DFT results

MgO(100) slab, bare before O was replaced by 2 Cl at 0.7 per nm², recoil ejection of Cl from the surface, Cl recoil perpendicular to and away from the surface, outermost site, 2 Cl–Mg surface bonds, cell area 1.41 nm², 0 K | r2SCAN molecular dynamics (remark: not checked against measurements) | est. post-escape outward K.E. of Cl (recoil energy 7.831 eV) 2.57 eV
(100) surface of molybdenum, initially bare, with 1.3 chlorine atoms added per square nanometer, recoil ejection of Cl from the surface, Cl recoil perpendicular to and away from the surface, outermost site, 2 Cl–Mo surface bonds, cell area 0.79 nm², 0 K | r2SCAN molecular dynamics (remark: not checked against measurements; the fragment may still share charge with the slab where its flight was stopped) | est. post-escape outward K.E. of Cl (recoil energy 4.892 eV) 0.15 eV